First-principles data

beta-PrZnPO (R-3m) was studied in GW (G0W0 from r²SCAN) (remark: 4f levels left out), where its computed band gap equals 2.09 eV.